Calculated properties

LAK run on Ga4As3Sb [Pmm2] (remark: doubtful: it includes the strain energy of another functional's geometry) finished: formation energy = -0.40 eV atom⁻¹
r2SCAN meta-GGA run on zinc-blende ZnS finished: mass density = 4.140 g/cm^3, avg. NN distance rNN = 2.333 Å, lattice parameter along the a axis = 5.387 Å, shortest Zn–X distance (X any atom) = 2.333 Å [observed: density 4.102 g/cm³ (sphalerite, 293 K), a = 5.409 Å (zincblende, pure end member of linear composition fit)]
DFT (PBE) run on Zr4CN3 [No. 65], +0.75% equibiaxial strain in (001) finished: longest N bond length in the first coordination shell = 2.352 Å, εzz (z normal to the (001) plane) = -0.468 %
DFT (PBE) run on HfTiFe2H2 [No. 38] finished: mass density = 9.059 g/cm^3, avg. NN distance rNN = 1.870 Å, lattice parameter along the a axis = 4.193 Å, b = 2.987 Å, c = 9.952 Å, average distance from the Hf site to its 2 nearest neighbors = 2.118 Å
DFT (PBEsol) run on SiGe [C2/c], at 1.5 GPa finished: atomic volume = 21.1 A^3/atom
B3PW91 run on B2 KCl [Pm-3m], on the lattice of TlCl finished: calculated energy gap = 6.56 eV [observed: unstrained KCl (phase not stated): band gap 8.5 eV (77 K)]
DFT (PBEsol) run on α-quartz GeO2 finished: lattice parameter along the a axis = 4.987 Å, c = 5.691 Å, mass density = 4.251 g/cm^3, avg. NN distance rNN = 1.752 Å, minimum first-shell coordination distance d_min of O = 1.752 Å, longest O bond length in the first coordination shell = 1.758 Å [observed: a = 4.972, c = 5.684 Å (trigonal, C8 type), density 4.2797 g/cm³ (quartz form, X-ray)]
DFT (PBE) run on PtAg3 [P2/m] finished: atomic volume = 17.2 A^3/atom